Task: estimate the r²SCAN with half a core hole result for a hydroxyl's O at interstitial H (charge +1) in amorphous In-Ga-Zn oxide (In:Ga:Zn = 1:2:1) (remark: such values missed their lab check; a learned potential made the glass; some sites include a lasting rearrangement of the glass).
Answer: onset of the O K-edge absorption (where the cross-section reaches 0.25 Mb, with 1 eV broadening, calibrated to ZnO's measured peak, mean over the 3 sites where it's bonded to 2 In and 1 Zn) 533.64 eV, onset of the O K-edge absorption (where the cross-section reaches 0.25 Mb, with 1 eV broadening, calibrated to ZnO's measured peak, mean over the 5 sites where it's bonded to 1 In and 1 Ga) 533.74 eV, onset of the O K-edge absorption (where the cross-section reaches 0.25 Mb, with 1 eV broadening, calibrated to ZnO's measured peak, mean over the 3 sites where it's bonded to 1 In, 1 Ga and 1 Zn) 534.04 eV, centroid of the O K-edge absorption (over 528 to 548 eV, with 1 eV broadening, calibrated to ZnO's measured peak, mean over 32 sites) 540.23 eV, centroid of the O K-edge absorption (over 528 to 548 eV, with 1 eV broadening, calibrated to ZnO's measured peak, lowest of 32 sites) 539.66 eV and centroid of the O K-edge absorption (over 528 to 548 eV, with 1 eV broadening, calibrated to ZnO's measured peak, highest of 32 sites) 540.83 eV

Q: What does r²SCAN on HSE06 geometries give for the complex formed by the O vacancy and the Y vacancy in cubic yttria (Ia-3, #206) (charge 0, spin 1/2, on the Y site with 6 O at a mean 2.28 Å, about C1 symmetry, nucleus: O with 3 Y at 2.28 to 2.39 Å, with the most spin) (remark: this charge is never the stable one)?
A: The quadrupole coupling eQVzz/h of ¹⁷O is -13.6 MHz and the net spin on the atom (in its Voronoi cell) is 0.790 electrons.

Task: estimate the r2SCAN result for the complex formed by a W-for-Hf substitution and the O vacancy in HZO (Pc, #7) (polar orthorhombic phase, Hf and Zr in alternate (001) planes, charge +2, on the O site with 2 Hf at 2.13 to 2.25 Å and 2 Zr at 2.13 to 2.26 Å, atom: O with 1 W at 1.85 Å, 1 Hf at 2.27 Å and 1 Zr at 2.29 Å, 1.9 Å from the defect) (remark: the ground state's spin is unsure).
Answer: Bader charge of O (ground state) -1.18 e and change in the Bader charge of O (from the perfect crystal) 0.14 e

Task: estimate the r²SCAN molecular dynamics result for one impact of a neutral 50 eV Ar atom on Mo(110), with half a layer of O in threefold hollows (2×1) (incident along the normal, aimed at a point 0.1 Å from the middle of the widest gap between the top atoms, on a line that passes 1.57 Å from Mo 0.1 Å below the top and 1.60 Å from Mo 0.1 Å below the top, slab at 0 K, depths below the host's highest atom, negative above it) (remark: one trajectory, not a mean).
Answer: distance from the projectile to its nearest atom (at 28.3 fs) 1.72 Å, distance from the projectile to its nearest atom (at 34.9 fs) 1.68 Å, distance from the projectile to its nearest atom (at 39.4 fs) 1.47 Å, distance from the projectile to its nearest atom (at 51.9 fs) 2.24 Å, distance from the projectile to its nearest atom (at 76.1 fs) 2.62 Å and distance from the projectile to its nearest atom (at 110 fs) 3.00 Å

Task: estimate the r2SCAN result for Zn on the Cu site at the (112)[1-10] symmetric tilt grain boundary in θ-CuAl2 (on the most open Cu site of the GB, 1 solute/0.83 nm²) (remark: not checked against measurements).
Answer: segregation energy from a substitutional site in bulk CuAl2 (negative if bound) -0.12 eV

Task: estimate the RPBE//r²SCAN+rVV10 result for the reaction Cl(g) → Cl(surface) on initially bare Pd(100), after adsorbing 0.8 Cl per nm² (1.21 nm² cell) (remark: r2SCAN+rVV10 missed its lab check; its electronic state is in doubt; r2SCAN+rVV10's magnetism here may be an artefact).
Answer: mean reaction energy (from zero up to this coverage) -2.84 eV

Task: estimate the rev-vdW-DF2 result for the band of the Hf-O stretch of O bonded to Hf and In (mixed with the In-O stretch of O bonded to Hf and In; one mode per cell) at the reacting site after the step O-H* + O-HfCl3* → (O)2HfCl2* + HCl (earlier: HfCl4 binds at O-H and loses Cl as HCl) on a-InGaZnO4 with 6.9 surface OH sites per nm² (computational cell 1.2 nm² in area) (remark: one small patch, and a learned potential made the glass; the product may have lower forms).
Answer: mean length of the stretching bonds 1.879 Å

Q: What does r²SCAN on rescaled PBEsol geometries give for an unsupported nanowire of diameter 2.11 nm with its axis along [100], made of cobalt aluminide (Pm-3m, #221) (modeled as a periodic Al44Co44 cell of 88 atoms) (remark: this method missed its lab check on elements' work functions)?
A: The work function is 4.42 eV.

Q: What does DD-r²SCAN give for Sb on the Ga site in zincblende gallium antimonide (μ_tot(q = +1) = 1 μB, μ_tot(q = 0) = 0 μB) (remark: such values missed their lab check)?
A: The vertical photoionization energy (electron release from charge 0) is 0.14 eV, the vertical emission energy if radiative (hole capture at charge 0) is 0.57 eV and the vertical photoionization energy (hole release from charge +1) is 0.68 eV.

Task: estimate the HSE06 on r²SCAN geometries result for an In atom (neighbours O at 2.08, 2.12, 2.13, 2.16 and 2.19 Å; nearest metal In at 3.07 Å; 2.2 Å from the defect) at an O vacancy (charge +1; the missing O was bonded to 2 In and 1 Ga; nearest metals In at 1.8 Å, In at 2.2 Å, Ga at 2.8 Å, In at 3.2 Å and In at 3.5 Å) in amorphous In-Ga-Zn-O (In:Ga:Zn = 10:1:1) (remark: not checked against measurements; a learned potential made the glass; it may ionize in a larger cell; this method's Ga and In couplings were 30 to 70% too small in two measured radicals; the isotropic part lacks core polarization; this form is never the stable one in HSE06).
Answer: isotropic ¹¹⁵In hyperfine coupling 138 MHz, principal ¹¹⁵In hyperfine value (smallest in size) 124 MHz, principal ¹¹⁵In hyperfine value (middle in size) 127 MHz and principal ¹¹⁵In hyperfine value (largest in size) 164 MHz

Task: estimate the HISS result for a P-site vacancy close to the Al2O3/InP(001) interface (In-terminated substrate) (depth 8.0 Å into InP from interface 1 (top cation-terminated InP(001)/Al2O3 interface), bonded to 4 In) (remark: one site in one model; the same calculation in HSE06 missed its lab check).
Answer: effective correlation energy U (charge 0) -0.10 eV

Q: What does r²SCAN+rVV10 give for P substitutional at the W site of freestanding single-layer 2H-WS2 (remark: such values missed their lab check)?
A: The transition level above valence band (+1/0) is 0.06 eV, the transition level below conduction band (+1/0) is 1.92 eV, the transition level relative to the vacuum level (+1/0) is -5.90 eV, the transition level above valence band (0/-1) is 1.04 eV, the transition level below conduction band (0/-1) is 0.94 eV and the transition level relative to the vacuum level (0/-1) is -4.92 eV.

Q: What does RPBE//rev-vdW-DF2 give for Al(C2H5)3* dissociation to Al(C2H5)2* + C2H5* on Rh-precovered RhAl(110) (Al/Rh termination, 15.8 Rh adatoms nm⁻²) (slab area 1.01 × 10⁻¹⁴ cm² per cell) (remark: an adsorbed state may be short-lived; it may split as it lands)?
A: The activation barrier from the adsorbed reactant is 0.07 eV.

Task: estimate the PBEsol on rescaled r²SCAN geometries result for a suspended (010)-oriented film, 0.62 nm in thickness, of titanium disilicide (Fddd, #70) (9-atomic-layer slab, a shortest and c longest, Si termination on both sides, each cut 0.72 Å above the next Ti plane, ordered H overlayer adsorbed on the top side at a coverage of 4.9 atoms nm⁻², T = 300 K, I ∥ [10-1]) (remark: not checked against measurements).
Answer: ballistic conductance per width (Fermi level shifted by -0.2 eV) 3.26 G₀/nm, ballistic conductance per width (Fermi level shifted by -0.1 eV) 2.82 G₀/nm, ballistic conductance per width (Fermi level shifted by +0.1 eV) 2.89 G₀/nm and ballistic conductance per width (Fermi level shifted by +0.2 eV) 4.03 G₀/nm

Q: What does PBEsol ΔSCF on r²SCAN+rVV10 geometries give for a C atom (bonded to 3 H and N; one of 8 alike) of intact adsorbed Hf(NMe2)4 on aminated m-HfO2(001) surface with bridging NH2 and bridging OH coverages of 3.8 and 3.8 nm⁻², respectively (at a coverage of 0.95/nm²) (remark: its lab check passed, but had no case like this; the surface is metastable, as it has a lower form; at best metastable, as a reacted form is lower)?
A: The core-level C 1s binding energy (from the vacuum level of the adsorbate-free surface, calibrated to one measured line) is 289.42 eV.

Task: estimate the r²SCAN+rVV10 result for the reaction O-Sb(NMe2)2* + H2O + H2O → O-Sb(NMe2)(OH)* + HNMe2 + H2O (co-reactant's ligand exchange; following O-H* + Sb(NMe2)3 → O-Sb(NMe2)2* + HNMe2; the grafted Sb is bonded to one O of the surface) on α-cristobalite SiO2(101) surface with a single-silanol density of 4.9 nm⁻² (slab model with a 1.63 nm² lateral cell).
Answer: lower bound on the transition state's imaginary frequency 761 cm-1

Q: What does ωB97M-V/SMD//B3LYP-D4 with no outer waters give for aqueous [Cu(C5HF6O2)(H2O)4]⁺ (octahedral, doublet, ligand bound by 2 carbonyl O; ligand, in any protonation state: hexafluoroacetylacetonate)?
A: The intrinsic atomic orbital charge on Cu is 1.45 e, the intrinsic atomic orbital charge on the hexafluoroacetylacetonate ligand is -0.72 e, the mean intrinsic atomic orbital charge per water ligand is 0.07 e, the intrinsic atomic orbital charge on the most positive H is 0.441 e and the spin population on Cu is 0.78.

Q: What does ωB97X-D3(BJ) give for the reactant complex of the gas-phase ligand exchange Cu(acac)2 + BCl3 → Cu(acac)Cl + BCl2OC(CH3)(CHC(CH3)(O)) (doublet; acac: acetylacetonate)?
A: The Cu-O distance (bond that the reaction breaks) is 1.98 Å, the Cu-O Mayer bond order (bond that the reaction breaks) is 0.80, the B-Cl distance (bond that the reaction breaks) is 1.87 Å, the B-Cl Mayer bond order (bond that the reaction breaks) is 1.05, the Cu-Cl distance (bond that the reaction forms) is 2.66 Å and the Cu-Cl Mayer bond order (bond that the reaction forms) is 0.21.

Q: What does optB88-vdW//rev-vdW-DF2 give for Al(CH3CH(CH2)CH3)3 adsorbed on Al-terminated RuAl(100) precovered with 1.9 CH3CH(CH2)CH3 per nm² (slab area 1.61 × 10⁻¹⁴ cm² per cell) (remark: the same calculation in rev-vdW-DF2 missed its lab check on clean surfaces)?
A: The adsorption energy (negative if bound) is -1.92 eV and the change in adsorption energy from the clean surface (positive if weaker) is -0.15 eV.

Q: What does r²SCAN+rVV10//rev-vdW-DF2 give for the reaction Ir(CH2CHCHCH2)(Cp)* → Ir(CH2CHCCH2)(Cp)* + H* on Ir(211) (remark: the same calculation in rev-vdW-DF2 missed its lab check; the barrier may be too low, as DFT didn't follow the whole path; DFT didn't follow the whole path)?
A: The activation barrier from the adsorbed reactant is 0.33 eV.

Task: estimate the r²SCAN on HSE06 geometries result for the complex formed by a Ga-for-Al substitution and a Mg-for-Al substitution in alpha-aluminum oxide (R-3c, #167) (charge +2, spin 3/2, about C1 symmetry, nucleus: Ga with 6 O at 1.87 to 2.08 Å, part of the defect, 4.92 Å from the atom with the most spin).
Answer: net spin on the atom (in its Voronoi cell) 0.001 electrons

Q: What does ωB97X-D3(BJ) give for the post-reaction complex of the ligand exchange HfH2Cl2 + SiH4 → HfH3Cl + SiH3Cl in the gas phase (2S+1 = 1)?
A: The entropy at 298 K and 1 bar relative to the separated reactants is -142.4 J/(mol K), the Hf-Si distance (additional bond between the two reactants) is 2.82 Å, the Hf-Si Mayer bond order (additional bond between the two reactants) is 0.32, the Hf-H distance (additional bond between the two reactants) is 2.18 Å, the Hf-H Mayer bond order (additional bond between the two reactants) is 0.20 and the total Hirshfeld charge on the first reactant's atoms is -0.03 e.

Task: estimate the HSE06 result for the complex formed by a Li-for-Al substitution and the N vacancy in wurtzite aluminum nitride (charge +2, spin 1/2, about Cs symmetry, nucleus: Al with 4 N at 1.89 to 1.90 Å, 2.87 Å from the atom with the most spin) (remark: the isotropic part lacks core polarization).
Answer: isotropic ²⁷Al hyperfine coupling a 8.11 MHz and axial ²⁷Al hyperfine coupling b (A∥ = a + 2b) 0.43 MHz

Q: What does rev-vdW-DF2 give for adsorbed RhH(PF3)4 on Rh(111) with preadsorbed O at 7.6 atoms/nm² (slab area 1.57 × 10⁻¹⁴ cm² per cell) (remark: this method missed its lab check on clean surfaces; an adsorbed state may be short-lived; it may split as it lands; the layer has a lower arrangement that the search missed; the search may have missed a lower arrangement of the layer; it binds differently on the clean surface)?
A: The change in adsorption energy from the clean surface (positive if weaker) is 0.58 eV.